TiSi (001) on top of V2MoO8 (010) by r2SCAN+rVV10 with HSE06 band edges (remark: this method failed a lab check: a barrier's change between two metals on one substrate) → electron barrier -0.22 eV, hole barrier 2.17 eV
Cd (10-10) on top of InN (11-20) by r2SCAN+rVV10 with HSE06 band edges (remark: this method failed a lab check: a barrier's change between two metals on one substrate) → electron barrier -0.57 eV, hole barrier 1.25 eV
ML phosphorene supported on Sn (101) by r2SCAN+rVV10 with HSE06 band edges (remark: this method failed a lab check: a barrier's change between two contacts, against spectra) → electron barrier 0.431 eV, hole barrier 1.086 eV
the interface of NiSi(001) on Si(001) by HSE06 (remark: an idealized interface; the same calculation in r2SCAN failed its lab check) → electron barrier 0.90 eV, hole barrier 0.25 eV
V (110) on top of Pr2O2Te (103) by r2SCAN+rVV10 with HSE06 band edges (remark: this method failed a lab check: a barrier's change between two metals on one substrate; 4f levels left out) → electron barrier 0.27 eV, hole barrier 1.97 eV
HfSi2/ZnSe (110) contact by r2SCAN with HSE06 band edges (remark: this method failed a lab check: a barrier's change between two contacts on one III–V crystal; this method failed a lab check: a barrier's change between two nitrides or other such compounds on Si or Ge) → electron barrier 0.86 eV, hole barrier 1.43 eV
Pd4S (100) on top of Sb2S3 (100) by r2SCAN+rVV10 with HSE06 band edges (remark: this method failed a lab check: a barrier's change between two metals on one substrate) → electron barrier 0.94 eV, hole barrier 0.85 eV
Sc3CoC4/AlN (10-10) contact by r2SCAN with HSE06 band edges (remark: this method failed its lab check) → electron barrier 2.52 eV, hole barrier 3.09 eV
FeNi (001) on top of tetragonal BaTiO3 (100) by r2SCAN+rVV10 with HSE06 band edges (remark: this method failed a lab check: a barrier's change between two metals on one substrate) → electron barrier 0.30 eV, hole barrier 2.98 eV
HfW2/ZnTe (001) contact by r2SCAN with HSE06 band edges (remark: this method failed its lab check) → electron barrier 1.31 eV, hole barrier 0.65 eV
Fm-3m TbTe(100) on P63mc CdSe(10-10) by r2SCAN+rVV10 with HSE06 band edges (remark: this method failed a lab check: a barrier's change between two metals on one substrate; 4f levels left out) → electron barrier -0.11 eV, hole barrier 1.57 eV
RhTe2/AlGaN2 (0001) contact by r2SCAN with HSE06 band edges (remark: this method failed its lab check) → electron barrier 1.38 eV, hole barrier 2.80 eV
WNi4/AlGaN2 (10-10) contact by r2SCAN with HSE06 band edges (remark: this method failed its lab check) → electron barrier 2.03 eV, hole barrier 2.15 eV
IrSi/β-Ga2O3 (001) contact by r2SCAN with HSE06 band edges (remark: this method failed its lab check) → electron barrier 0.36 eV, hole barrier 3.82 eV
Nb3Ir/3C-SiC (100) contact by r2SCAN with HSE06 band edges (remark: this method failed its lab check) → electron barrier 0.72 eV, hole barrier 1.50 eV
SrPd2 (100) on top of MnS (100) by r2SCAN+rVV10 with HSE06 band edges (remark: this method failed a lab check: a barrier's change between two metals on one substrate) → electron barrier 1.22 eV, hole barrier 1.59 eV
Bi(0001) on YOF(0001) (rhombohedral oxyfluoride structure) by r2SCAN+rVV10 with HSE06 band edges → electron barrier 2.88 eV
S-for-Si substitution at the TiSi2(111)/Si(001) interface, TiSi2 in the C54 phase, at a coverage of 1.12 × 10¹⁴ atoms cm⁻² by r²SCAN (remark: a lone dopant may differ; an idealized interface; this method failed its lab check) → electron barrier 0.35 eV, hole barrier 0.43 eV
YPb3/Si (100) contact by r2SCAN with HSE06 band edges (remark: this method failed its lab check) → electron barrier 0.25 eV, hole barrier 0.87 eV
PdSi on GaP(110) by r2SCAN with HSE06 band edges (remark: this method failed a lab check: a barrier's change between two contacts on one III–V crystal; this method failed a lab check: a barrier's change between two nitrides or other such compounds on Si or Ge) → electron barrier 1.38 eV, hole barrier 0.85 eV
CrB4 (100) on top of RuSb2 (010) by r2SCAN+rVV10 with HSE06 band edges (remark: this method failed a lab check: a barrier's change between two metals on one substrate) → electron barrier -0.08 eV, hole barrier 0.60 eV
NiAl/4H-SiC (000-1) contact by r2SCAN with HSE06 band edges (remark: this method failed its lab check) → electron barrier 1.28 eV, hole barrier 1.86 eV; vs lab value: NiAl on SiC (6H): Schottky barrier for holes 1.37 eV (p-type, I-V)
TaIr3/GaSb (100) contact by r2SCAN with HSE06 band edges (remark: this method failed its lab check) → electron barrier 0.56 eV, hole barrier -0.02 eV
amorphous B0.7Ca0.3O1.35/GaN heterojunction by r2SCAN with hybrid band edges (remark: a learned potential made the glass; this method failed a lab check: barrier for electrons) → electron barrier 3.398 eV
amorphous Al0.8Y0.2O1.5/GaAs heterojunction by r2SCAN with hybrid band edges (remark: a learned potential made the glass; this method failed its lab check) → electron barrier 2.102 eV, hole barrier 3.559 eV
VB/ZnO (0001) contact by r2SCAN with HSE06 band edges (remark: this method failed its lab check) → electron barrier -0.34 eV, hole barrier 2.84 eV
Gd3Si5/Si (110) contact, with Ge segregation by r2SCAN with HSE06 band edges (remark: this method failed its lab check; 4f levels left out) → electron barrier 0.42 eV, hole barrier 0.70 eV
Ti5Si4 (001) on top of AgSbF6 (100) by r2SCAN+rVV10 with HSE06 band edges (remark: this method failed a lab check: a barrier's change between two metals on one substrate) → electron barrier 0.04 eV, hole barrier 3.30 eV
Mg2Er/6H-SiC (0001) contact by r2SCAN with HSE06 band edges (remark: this method failed its lab check; 4f levels left out) → electron barrier 1.92 eV, hole barrier 0.99 eV
VN (100) on top of CaCrO4 (101) by r2SCAN+rVV10 with HSE06 band edges (remark: this method failed a lab check: a barrier's change between two metals on one substrate) → electron barrier 0.19 eV, hole barrier 3.37 eV
VPd3 on 6H-SiC(0001) by r2SCAN with HSE06 band edges (remark: this method failed its lab check) → electron barrier 1.35 eV, hole barrier 1.56 eV
VB (010) on top of SnO (001) by r2SCAN+rVV10 with HSE06 band edges (remark: this method failed a lab check: a barrier's change between two metals on one substrate) → electron barrier 0.20 eV, hole barrier 0.05 eV